According to DFT-r2SCAN, the (101̄0) surface of Sc₂Al intermetallic (P6₃/mmc, hexagonal) (16.8 Å thick film) has a near-Fermi-level density of states (DOS, window half-width ≈ 0.2 eV) of 0.920 states/eV per atom.
As measured, MoN (phase not stated) has a work function of 5.33 eV (capacitor top electrode material). At the DFT-PBEsol level, the (101̄0) surface of molybdenum nitride MoN (P6₃/mmc, hexagonal) (4.9 Å thick film) shows a work function φ of 4.56 eV.
At the DFT-HSE06 level, an atomically thin sheet of BiSbTe₃ (R3m, rhombohedral) (number of layers: 3) shows a calculated VBM–CBM gap of 0.57 eV.
According to DFT-r2SCAN, CuInSe2 (R3m) has a near-Fermi-level density of states (DOS, window half-width ≈ 0.2 eV) of 0.084 states/eV per atom.